First-principles data

V₄Mo [R-3m], P = 16 GPa; AM05; density of states within about 0.2 eV of the Fermi level: 1.218 states/eV per atom
wurtzite BAs [P6₃mc]; r2SCAN; lattice constant a: 3.367 Å; lattice constant c: 5.578 Å; density: 5.197 g/cm³; mean distance to the nearest neighbour: 2.067 Å; shortest distance from B to its first shell of neighbours: 2.067 Å; longest distance from B to its first shell of neighbours: 2.087 Å [observed: BAs (zincblende, F-43m): density 5.22 g/cm³ (300 K)]
InGa3P2As2 [Cm]; r2SCAN; formation energy: -0.45 eV per atom
cubic Ca2Sn [Fm-3m], -1% uniaxial strain along [001]; BLYP+D3; energy relative to the unstrained cell: 0.583 meV/atom; uniaxial stress, positive in tension: -0.550 GPa
In₃NbO₄ [Imm2]; WC; formation energy: -1.58 eV per atom
CaPtP [P6₃/mmc]; rev-vdW-DF2; formation energy: -1.14 eV per atom
MoRh₂Zn [P4/mmm]; HSE06; volume: 13.8 Å³ per atom
Zr₄O [Pm-3m]; PBEsol; density of states within about 0.2 eV of the Fermi level: 0.752 states/eV per atom; Drude plasma energy (mean over directions): 4.844 eV; resistivity times mean free path, ρλ (mean over directions): 10.62 10⁻¹⁶ Ω m²